## adsorbate-free Ru(0001), surface Ru atom (bonded to H and 9 Ru, and to C and Si of the adsorbate; 0.1 Å above the adsorbate-free surface's top heavy atom; one of 2 alike) beside the adsorbed product of the step SiMe3(NMe2) → SiMe3* + NMe2*, areal coverage of 0.99 per square nanometer
r2SCAN ΔSCF on r2SCAN+rVV10 geometries results
remark: its lab check passed, but had no case like this; the product may have lower forms
Ru 3d5/2 BE (vs. E$_F$, one-point calibration to experiment): 279.74 eV
Ru 3d5/2 core-level shift with respect to the substrate line: -0.26 eV
initial-state term of ΔE$_B$(Ru 3d5/2) relative to the substrate line: -0.21 eV
final-state (screening) contribution to the Ru 3d5/2 binding energy shift from the substrate line: -0.05 eV